Calculated properties

1. cubic ScZrAl6 [No. 225], spin-orbit: if heavy: r²SCAN r2SCAN electron-phonon resistivity at 300 K in the lowest-resistivity direction, including any SOC correction 10.87 μΩ cm, resistivity along the most resistive direction divided by that along the least resistive (r²SCAN, any spin-orbit correction included) 1.00, ρph(77 K) from Ziman's formula (r2SCAN, with any SOC correction) 0.97 μΩ cm, relative increase in electron-phonon resistivity with temperature at 300 K in r²SCAN (spin-orbit correction included, if any) 0.399 % per K, τ_Drude (300 K, r2SCAN, SOC-corrected where applicable) 16.3 fs, plasma frequency (r2SCAN, with any SOC correction) 5.26 eV
2. LiSc2O3 [Immm], spin-orbit: if heavy: r²SCAN r2SCAN electron-phonon resistivity at 300 K in the lowest-resistivity direction, including any SOC correction 19.01 μΩ cm, resistivity along the most resistive direction divided by that along the least resistive (r²SCAN, any spin-orbit correction included) 1.87, ρph(77 K) from Ziman's formula (r2SCAN, with any SOC correction) 1.30 μΩ cm, relative temperature coefficient of the electron-phonon resistivity, d(ln ρ)/dT, at 300 K 0.455 % per K, τ_Drude (300 K, r2SCAN, SOC-corrected where applicable) 10.1 fs, plasma frequency (r2SCAN, with any SOC correction) 4.32 eV